hybrid DFT (HSE06) predicts that a Sn dopant on a B site in c-BAs (charge +1) (remark: from a small supercell, whose images affect the defect strongly) has an isotropic on-site force constant of Sn of 20.5 eV/Å². DFT (r2SCAN) predicts that Sn on In's site in ZnInGaO4 (R3m) (ordered model, charge +1) has an on-site IFC of Sn (softest axis) of 17.0 eV/Å², an on-site force constant of Sn along the intermediate principal axis of 27.4 eV/Å² and a largest eigenvalue of the on-site force-constant matrix of Sn of 27.4 eV/Å². DFT (r2SCAN) gives a Sn dopant on a B site in zinc-blende BP (F-43m, no. 216) (charge +1) an isotropic on-site force constant of Sn of 23.1 eV/Å². hybrid DFT (HSE06) predicts that a substitutional Sn impurity in Si (neutral) has an isotropic on-site force constant of Sn of 13.1 eV/Å².